Calculated properties

Calculations on Mo in P63/mmc with r2SCAN meta-GGA yield a theoretical density of 9.944 g/cc, an average distance from each atom to its closest neighbor of 2.742 Å, a unit-cell parameter a of 2.742 Å, a lattice parameter c of 4.923 Å and a minimum Mo–neighbor distance d_min of 2.742 Å. Experiment gives Mo (cubic, Im-3m) a density of 10.2 g/cm³.
Calculations on C3 Hf2 Zr1 in P-3m1 with DFT (PBEsol) yield a theoretical density of 10.82 g/cc, an average distance from each atom to its closest neighbor of 2.309 Å, a unit-cell parameter a of 3.272 Å, a lattice parameter c of 8.013 Å and an average distance from the Hf site to its 6 nearest neighbors of 2.306 Å.
With rev-vdW-DF2, we obtain for Bi1 Br1 In2 in P-6m2 a theoretical density of 5.743 g/cc, an average distance from each atom to its closest neighbor of 2.933 Å, a unit-cell parameter a of 5.039 Å, a lattice parameter c of 13.63 Å and an average distance from the Bi site to its 3 nearest neighbors of 3.026 Å.
With DFT (PBEsol), we obtain for NiCo2S4 in Fd-3m (-1.5% uniaxial strain along [001]) a theoretical density of 5.235 g/cc, an average distance from each atom to its closest neighbor of 2.153 Å, a minimum distance from Co to its nearest neighbors of 2.208 Å, a distance from cobalt to the furthest atom in its first coordination sphere of 2.219 Å and a ⟨ε⊥⟩ of 0.479 %.
Calculations on Ta5VN3 in Cm with r2SCAN meta-GGA yield a theoretical density of 14.28 g/cc, an average distance from each atom to its closest neighbor of 2.101 Å, a unit-cell parameter a of 5.213 Å, a length of lattice vector b of 9.108 Å, a lattice parameter c of 4.889 Å and a β (conventional cell) of 91.35 °.
With rev-vdW-DF2, we obtain for SnCdSe2 in P-6m2 a theoretical density of 4.842 g/cc, an average distance from each atom to its closest neighbor of 2.687 Å, a unit-cell parameter a of 4.258 Å, a lattice parameter c of 17.00 Å and an average distance from the Cd site to its 3 nearest neighbors of 2.553 Å.
With DFT (PBE), we obtain for N2 Ta1 V1 in Pmm2 a theoretical density of 10.90 g/cc, an average distance from each atom to its closest neighbor of 2.151 Å, a unit-cell parameter a of 2.794 Å, a length of lattice vector b of 2.874 Å, a lattice parameter c of 4.931 Å and an average distance from the V site to its 6 nearest neighbors of 2.147 Å.
Calculations on Hf1 N2 Nb1 in P-6m2 with DFT (PBEsol) yield a theoretical density of 11.46 g/cc, an average distance from each atom to its closest neighbor of 2.209 Å, a unit-cell parameter a of 3.021 Å, a lattice parameter c of 5.492 Å and an average distance from the Hf site to its 6 nearest neighbors of 2.242 Å.